The reaction O-[C3H9Si]* + Ru(EtCp)(NC4H4) → O-Ru(NC4H4)* + [C3H9Si]EtCp (Ru(EtCp)(NC4H4) = (ethylcyclopentadienyl)(pyrrolyl)ruthenium) at a full inhibitor layer of (dimethylamino)trimethylsilane (bound by SiMe3(NMe2) + H* → SiC3H9* + C2H7N; 0.7 per nm²) on methylated amorphous SiO₂ as a model for SiOCH, with 2.8 Si–CH₃ nm⁻² and 1.4 OH nm⁻² (1.45 nm² slab cell, gas phase at 10 Pa) was studied in transition-state theory on rev-vdW-DF2//r2SCAN+rVV10 (remark: not checked against measurements; a higher saddle may lie on the way; from a constrained structure, not a true saddle; one patch of a glass that a learned potential made; the slab may have a lower form; with estimated vibrations), where its common logarithm of the forward reaction rate coefficient (per second, from the adsorbed state) at 250 °C equals -31.0.
The reaction O-[C4H12NSi]* + Hf(NEtMe)4 → O-Hf(NEtMe)3* + [C4H12NSi]NEtMe (Hf(NEtMe)4 = tetrakis(ethylmethylamido)hafnium) at a full inhibitor layer of bis(dimethylamino)dimethylsilane (bound by SiMe2(NMe2)2 + H* → SiC4H12N* + C2H7N; 1.7 per nm²) on a-HfO₂ with a surface OH coverage of 6.7 per nm² (1.19 nm² slab cell, gas phase at 10 Pa) was studied in transition-state theory on HSE06-D3(BJ)//r2SCAN+rVV10 (remark: not checked against measurements; a higher saddle may lie on the way; from a constrained structure, not a true saddle; one patch of a glass that a learned potential made; other bonds change too; the true top may be higher; with estimated vibrations), where its common logarithm of the forward reaction rate coefficient (per second, from the adsorbed state) at 250 °C equals -8.8.
The reaction RuO4 → RuO4* (in which the surface's Si-N bond parts) at a full inhibitor layer of hexafluoroacetylacetone (enol) (bound by Hhfac + NH2* → C5HO2F6* + NH3; 1.7 per nm²), less one molecule per cell, on amorphous Si3N4 with 4.3 NH2 and 4.3 NH per nm² (1.16 nm² cell, gas at 10 Pa) was studied in transition-state theory on optB88-vdW//r2SCAN+rVV10 (remark: not checked against measurements; a structure isn't fully relaxed; from a constrained structure, not a true saddle; its edge-sharing tetrahedra may be unusually reactive; one patch of a glass that a learned potential made; the slab has a lower form; with estimated vibrations), where its common logarithm of the forward reaction rate coefficient (per second, from the adsorbed state) at 250 °C equals -21.0.